We ran HSE06 on indium-site copper (CuIn) in amorphous InGaZnO4 (remark: this method failed its lab check; a learned potential made the glass) and found that its σ[ε(0/-1)] over sites, level referenced to the VBM is 0.30 eV.